compound & method & result \\
\hline
Ag$_2$GeO$_3$ (001)/Si (110) & r²SCAN+rVV10 & work of separation W$_{sep}$ 2.69 J/m²; minimum distance across the interface d$_{min}$ 1.66 angstrom; interface dipole potential step ΔV 0.422 eV \\
BaMoO$_4$ (101) on a ferroelectric orthorhombic ZrO$_2$ (100) substrate & r²SCAN+rVV10 with HSE06 band edges & valence-band edge of BaMoO$_4$ above that of ZrO$_2$ -0.189 eV; conduction-band edge of BaMoO$_4$ above that of ZrO$_2$ -0.165 eV \\